{"formula": "WSi2", "sg": "I4/mmm", "case": "free-standing 0.46 nm diameter [100] nanowire, 4 atoms per repeat, as W2Si2, 300 K, current along the wire", "xc": "PBEsol on rescaled r2SCAN geometries", "remark": "not checked against measurements; the relaxation wasn't fully converged; functionals differ widely on its moments", "ballistic conductance G_b [G₀]": 3.96, "ballistic electrical conductance divided by cross-section area [×10¹⁵ S/m²]": 1.84, "specific ballistic conductance (G/A) divided by its bulk value": 13.5, "electrical conductivity normalized to the bulk value for the same constant relaxation time": 13.4}
{"formula": "osmium", "sg": "P6_3/mmc, #194", "case": "free-standing 0.73 nm diameter [0001] nanowire, temperature 300 K, axial current flow, 13 atoms in the 1D unit cell", "xc": "PBEsol on rescaled r2SCAN geometries", "remark": "not checked against measurements; functionals differ widely on its moments", "ballistic conductance for a Fermi level shift of -0.2 eV [G₀]": 8.45, "ballistic conductance for a Fermi level shift of -0.1 eV [G₀]": 9.10, "ballistic conductance for a Fermi level shift of +0.1 eV [G₀]": 8.32, "ballistic conductance for a Fermi level shift of +0.2 eV [G₀]": 7.91}
{"formula": "cobalt monosilicide", "sg": "P2_13, #198", "case": "free-standing 1.08 nm diameter [100] nanowire, 38-atom Co19Si19 repeat unit, axial transport at 300 K", "xc": "RPBE on rescaled r2SCAN geometries", "remark": "not checked against measurements; functionals differ widely on its moments", "ballistic conductance G_b [G₀]": 3.41, "ballistic electrical conductance divided by cross-section area [×10¹⁵ S/m²]": 0.280, "specific ballistic conductance (G/A) divided by its bulk value": 3.72, "electrical conductivity normalized to the bulk value for the same constant relaxation time": 2.62, "percentage of ballistic conductance carried by majority-spin electrons [%]": 59}
{"formula": "copper dialuminide", "sg": "I4/mcm, #140", "case": "free-standing 0.43 nm diameter [100] nanowire, 6-atom Al4Cu2 repeat unit, axial transport at 300 K", "xc": "RPBE on rescaled r2SCAN geometries", "remark": "not checked against measurements; partly reconstructed from the ideal cut", "ballistic conductance G_b [G₀]": 2.01, "ballistic electrical conductance divided by cross-section area [×10¹⁵ S/m²]": 1.04, "specific ballistic conductance (G/A) divided by its bulk value": 1.11, "electrical conductivity normalized to the bulk value for the same constant relaxation time": 0.898}
{"formula": "scandium trialuminide", "sg": "Pm-3m, #221", "case": "free-standing 0.92 nm diameter [100] nanowire, 16-atom Al12Sc4 repeat unit, axial transport at 300 K", "xc": "PBEsol on rescaled r2SCAN geometries", "remark": "not checked against measurements; very sensitive to the Fermi level", "ballistic conductance for a Fermi level shift of -0.2 eV [G₀]": 4.54, "ballistic conductance for a Fermi level shift of -0.1 eV [G₀]": 5.65, "ballistic conductance for a Fermi level shift of +0.1 eV [G₀]": 3.92, "ballistic conductance for a Fermi level shift of +0.2 eV [G₀]": 5.58}
{"formula": "ruthenium monosilicide", "sg": "Pm-3m, #221", "case": "free-standing 0.43 nm diameter [111] nanowire, 6-atom Ru3Si3 repeat unit, axial transport at 300 K", "xc": "r2SCAN", "remark": "not checked against measurements; magnetic here, unlike the bulk, perhaps spuriously", "ballistic conductance G_b [G₀]": 2.08, "ballistic electrical conductance divided by cross-section area [×10¹⁵ S/m²]": 1.09, "specific ballistic conductance (G/A) divided by its bulk value": 2.51, "electrical conductivity normalized to the bulk value for the same constant relaxation time": 1.43, "percentage of ballistic conductance carried by majority-spin electrons [%]": 48}
{"formula": "rhodium silicide", "sg": "P2_13, #198", "case": "free-standing 0.45 nm diameter [111] nanowire, 10-atom Rh5Si5 repeat unit, axial transport at 300 K", "xc": "PBEsol on rescaled r2SCAN geometries", "remark": "not checked against measurements; partly reconstructed from the ideal cut; very sensitive to the Fermi level", "ballistic conductance for a Fermi level shift of -0.2 eV [G₀]": 0.154, "ballistic conductance for a Fermi level shift of -0.1 eV [G₀]": 1.33, "ballistic conductance for a Fermi level shift of +0.1 eV [G₀]": 1.92, "ballistic conductance for a Fermi level shift of +0.2 eV [G₀]": 2.06}
{"formula": "molybdenum phosphide", "sg": "P-6m2, #187", "case": "free-standing 1.18 nm diameter [0001] nanowire, 24-atom Mo12P12 repeat unit, axial transport at 300 K", "xc": "PBEsol on rescaled r2SCAN geometries", "remark": "not checked against measurements", "ballistic conductance G_b [G₀]": 10.5, "ballistic electrical conductance divided by cross-section area [×10¹⁵ S/m²]": 0.756, "specific ballistic conductance (G/A) divided by its bulk value": 0.997, "electrical conductivity normalized to the bulk value for the same constant relaxation time": 0.610}
{"formula": "tantalum phosphide", "sg": "I4_1md, #109", "case": "free-standing 0.65 nm diameter [110] nanowire, 10-atom Ta5P5 repeat unit, axial transport at 300 K", "xc": "PBEsol + non-self-consistent spin-orbit coupling on rescaled r2SCAN geometries", "remark": "not checked against measurements; partly reconstructed from the ideal cut", "ballistic conductance for a Fermi level shift of -0.2 eV [G₀]": 3.90, "ballistic conductance for a Fermi level shift of -0.1 eV [G₀]": 3.93, "ballistic conductance for a Fermi level shift of +0.1 eV [G₀]": 2.77, "ballistic conductance for a Fermi level shift of +0.2 eV [G₀]": 2.12}
{"formula": "IrAl", "sg": "Pm-3m, #221", "case": "free-standing 0.98 nm diameter [110] nanowire, 24-atom Al12Ir12 repeat unit, axial transport at 300 K", "xc": "RPBE on rescaled r2SCAN geometries", "remark": "not checked against measurements", "ballistic conductance for a Fermi level shift of -0.2 eV [G₀]": 7.38, "ballistic conductance for a Fermi level shift of -0.1 eV [G₀]": 5.89, "ballistic conductance for a Fermi level shift of +0.1 eV [G₀]": 8.96, "ballistic conductance for a Fermi level shift of +0.2 eV [G₀]": 6.91}
{"formula": "MoSi2", "sg": "I4/mmm", "case": "free-standing 0.77 nm diameter [001] nanowire, 27 atoms per repeat, as Mo9Si18, 300 K, current along the wire", "xc": "r2SCAN", "remark": "not checked against measurements", "ballistic conductance for a Fermi level shift of -0.2 eV [G₀]": 6.79, "ballistic conductance for a Fermi level shift of -0.1 eV [G₀]": 6.85, "ballistic conductance for a Fermi level shift of +0.1 eV [G₀]": 4.44, "ballistic conductance for a Fermi level shift of +0.2 eV [G₀]": 4.98}
{"formula": "titanium monosilicide", "sg": "Pnma, #62", "case": "free-standing 0.82 nm diameter [001] nanowire, 18-atom Ti9Si9 repeat unit, axial transport at 300 K", "xc": "r2SCAN", "remark": "not checked against measurements; magnetic here, unlike the bulk, perhaps spuriously; very sensitive to the Fermi level; a lower magnetic state may have been missed", "ballistic conductance G_b [G₀]": 1.17, "ballistic electrical conductance divided by cross-section area [×10¹⁵ S/m²]": 0.170, "specific ballistic conductance (G/A) divided by its bulk value": 0.732, "electrical conductivity normalized to the bulk value for the same constant relaxation time": 0.376, "percentage of ballistic conductance carried by majority-spin electrons [%]": 49}
{"formula": "nickel monoaluminide", "sg": "Pm-3m, #221", "case": "free-standing 0.85 nm diameter [111] nanowire, 24-atom Al12Ni12 repeat unit, axial transport at 300 K", "xc": "r2SCAN", "remark": "not checked against measurements", "ballistic conductance G_b [G₀]": 7.49, "ballistic electrical conductance divided by cross-section area [×10¹⁵ S/m²]": 1.02, "specific ballistic conductance (G/A) divided by its bulk value": 0.946, "electrical conductivity normalized to the bulk value for the same constant relaxation time": 0.709}
{"formula": "niobium phosphide", "sg": "I4_1md, #109", "case": "free-standing 0.49 nm diameter [100] nanowire, 4-atom Nb2P2 repeat unit, axial transport at 300 K", "xc": "PBEsol + non-self-consistent spin-orbit coupling on rescaled r2SCAN geometries", "remark": "not checked against measurements; gapped, so only thermal carriers conduct and the value is very unsure", "ballistic conductance G_b [G₀]": 0.271, "ballistic electrical conductance divided by cross-section area [×10¹⁵ S/m²]": 0.111, "specific ballistic conductance (G/A) divided by its bulk value": 1.91, "electrical conductivity normalized to the bulk value for the same constant relaxation time": 0.575}
{"formula": "iridium", "sg": "Fm-3m, #225", "case": "free-standing 1.69 nm diameter [110] nanowire, temperature 300 K, axial current flow, 43 atoms in the 1D unit cell", "xc": "PBEsol on rescaled r2SCAN geometries", "remark": "not checked against measurements; the k-mesh may miscount a channel", "ballistic conductance G_b [G₀]": 44.4, "ballistic electrical conductance divided by cross-section area [×10¹⁵ S/m²]": 1.54, "specific ballistic conductance (G/A) divided by its bulk value": 0.753, "electrical conductivity normalized to the bulk value for the same constant relaxation time": 0.435}
{"formula": "niobium metal", "sg": "Im-3m, #229", "case": "free-standing 1.52 nm diameter [100] nanowire, temperature 300 K, axial current flow, 33 atoms in the 1D unit cell", "xc": "r2SCAN", "remark": "not checked against measurements; magnetic here, unlike the bulk, perhaps spuriously; functionals differ widely on its moments; its moments gain little, and may vanish with more k-points; the k-mesh may miscount a channel", "ballistic conductance G_b [G₀]": 24.0, "ballistic electrical conductance divided by cross-section area [×10¹⁵ S/m²]": 1.02, "specific ballistic conductance (G/A) divided by its bulk value": 0.536, "electrical conductivity normalized to the bulk value for the same constant relaxation time": 0.354, "percentage of ballistic conductance carried by majority-spin electrons [%]": 53}